Computed values

Crystal & Symmetry & System & Theory & Volume [Å³ per atom] \\
\hline
trigonal AlGa5O9 & No. 147 & - & r2SCAN+rVV10 & 9.4 \\
Zr7Se8S6 & P-3 & - & r2SCAN+rVV10 & 24.7 \\
AuGa6Br6Cl5 & P1 & - & r2SCAN+rVV10 & 29.2 \\
rhombohedral Bi4Ge2Te5 & No. 166 & - & r2SCAN+D4 & 32.1 \\
monoclinic Ti3Zr2Hg3Br10 & No. 8 & - & rev-vdW-DF2 & 28.8 \\
K2LiMgMnO4 & Fddd & - & r2SCAN+U & 15.4 \\
monoclinic PdCs2Te2 & No. 12 & - & r2SCAN+rVV10 & 37.3 \\
triclinic Sn3SrO7 & No. 2 & - & r2SCAN & 12.5 \\
hexagonal Be6Mo6WB8 & No. 176 & - & r2SCAN & 9.2 \\
chalcopyrite CuBSe2 & - & - & r2SCAN & 16.9 \\
monoclinic Zr3Th2Sc5C4N6 & No. 8 & - & r2SCAN & 13.5 \\
Na2LiTi3C3 & Cmcm & no spin & r2SCAN & 17.1 \\
tetragonal In2MgSiP4 & No. 121 & - & r2SCAN+rVV10 & 23.0 \\
monoclinic Nb3RbO8 & No. 11 & - & HSE06 & 15.7 \\
orthorhombic Sn15Ti8PdO48 & No. 35 & - & HSE06 & 11.4 \\
monoclinic Mo4SbTe7 & No. 12 & - & r2SCAN+rVV10 & 25.1 \\